We ran transition-state theory on r2SCAN+rVV10 on the reaction Si2H6(g) → Si2H5* + H* (dissociative adsorption; Si2H5 goes to the Ge atom and H to the Si atom) at two bonded surface atoms (bare Si and bare Ge) on otherwise H-saturated Si(110) (A = 1.25 nm² per surface cell) (remark: this method missed its lab check on barriers) and found that its log10 of the rate constant of crossing the barrier in s⁻¹ (from the adsorbed state, 800 °C) is 10.5 and its log10 of the rate constant of crossing the barrier in s⁻¹ (from the adsorbed state, 1000 °C) is 10.8.